Simulation summary

molecular O2 trapped interstitially in an amorphous In/Ga/Zn oxide, In:Ga:Zn = 1:4:1, charge 0, as a triplet O2 molecule, with O bonded to no metal, and O bonded to In at 2.50 Å
functional: r²SCAN
remark: a learned potential made the glass
oxygen–oxygen bond length: 1.212 Å
highest local vibrational mode frequency of the defect (harmonic, frozen host): 1520 cm^-1
mean Bader atomic charge Q_B of the specified O atoms: -0.09 e